At the DFT-r2SCAN level, PdAuGa4 in I41/amd shows an interband part of Im ε(ω) at a photon energy of 3 eV of 15 and an interband part of Im ε(ω) at a photon energy of 5 eV of 3.7.
According to DFT-r2SCAN, Ba2SrCaAg in P4/mmm has an interband part of Im ε(ω) at a photon energy of 3 eV of 2.9 and an interband part of Im ε(ω) at a photon energy of 5 eV of 1.8.
According to DFT-r2SCAN, Y3Pt4Ga4 in Immm has an interband part of Im ε(ω) at a photon energy of 0.5 eV of 82, an interband part of Im ε(ω) at a photon energy of 0.75 eV of 48, an interband part of Im ε(ω) at a photon energy of 1 eV of 33, an interband part of Im ε(ω) at a photon energy of 1.25 eV of 27, an interband part of Im ε(ω) at a photon energy of 1.5 eV of 26 and an interband part of Im ε(ω) at a photon energy of 2 eV of 16.
According to DFT-r2SCAN, HfCoAl2 in Cmcm has an interband part of Im ε(ω) at a photon energy of 0.5 eV of 31, an interband part of Im ε(ω) at a photon energy of 0.75 eV of 28, an interband part of Im ε(ω) at a photon energy of 1 eV of 30, an interband part of Im ε(ω) at a photon energy of 1.25 eV of 32, an interband part of Im ε(ω) at a photon energy of 1.5 eV of 25 and an interband part of Im ε(ω) at a photon energy of 2 eV of 22.
According to DFT-r2SCAN, BaAgCd2 in Cmcm has an interband part of Im ε(ω) at a photon energy of 3 eV of 12 and an interband part of Im ε(ω) at a photon energy of 5 eV of 2.3.
At the DFT-r2SCAN level, Ba3Rh2O7 in I4/mmm shows an interband part of Im ε(ω) at a photon energy of 3 eV of 2.0 and an interband part of Im ε(ω) at a photon energy of 5 eV of 10.
At the DFT-r2SCAN level, Sc3Ni4Sn2Si2 in Immm shows an interband part of Im ε(ω) at a photon energy of 3 eV of 13 and an interband part of Im ε(ω) at a photon energy of 5 eV of 9.0.
At the DFT-r2SCAN level, CoRhPd2As2 in P-4m2 shows an interband part of Im ε(ω) at a photon energy of 3 eV of 16 and an interband part of Im ε(ω) at a photon energy of 5 eV of 7.7.
At the DFT-r2SCAN level, Sc4Ni2CuZn in R-3m shows an interband part of Im ε(ω) at a photon energy of 3 eV of 9.5 and an interband part of Im ε(ω) at a photon energy of 5 eV of 6.9.
At the DFT-r2SCAN level, Sc5SbS4 in Immm shows an interband part of Im ε(ω) at a photon energy of 0.5 eV of 38, an interband part of Im ε(ω) at a photon energy of 0.75 eV of 20, an interband part of Im ε(ω) at a photon energy of 1 eV of 9.7, an interband part of Im ε(ω) at a photon energy of 1.25 eV of 6.5, an interband part of Im ε(ω) at a photon energy of 1.5 eV of 4.5 and an interband part of Im ε(ω) at a photon energy of 2 eV of 3.8.
At the DFT-r2SCAN level, Ti3Rh5 in Pbam shows an interband part of Im ε(ω) at a photon energy of 0.5 eV of 52, an interband part of Im ε(ω) at a photon energy of 0.75 eV of 58, an interband part of Im ε(ω) at a photon energy of 1 eV of 37, an interband part of Im ε(ω) at a photon energy of 1.25 eV of 37, an interband part of Im ε(ω) at a photon energy of 1.5 eV of 33 and an interband part of Im ε(ω) at a photon energy of 2 eV of 30.
At the DFT-r2SCAN level, VCoB in Cmcm shows an interband part of Im ε(ω) at a photon energy of 3 eV of 21 and an interband part of Im ε(ω) at a photon energy of 5 eV of 9.5.